DFT results

LC-ωPBE-D3(BJ)/SMD//B3LYP-D4 run on Hf–O bond scission in Hf(OH)3-OHf(OH)3, a molecular model of HfO2, via acidic hydrolysis with H3O⁺ in water, 2 further explicit waters, etchant at 1 mol/L, hydrolysis (remark: this method missed its lab check; the change with temperature is unreliable; the metal has fewer neighbors than in many solids, so may react far more easily than its film; the metal may hold too few waters; ωB97M-V's barriers on metals are below measured ones; forms with a further bridge, which can be much lower, were left out) finished: log10 of the per-bond transition state theory rate in s⁻¹ at 80 °C in 1 M etchant = 4.7, log10 of the per-bond transition state theory rate in s⁻¹ at 160 °C in 1 M etchant = 6.2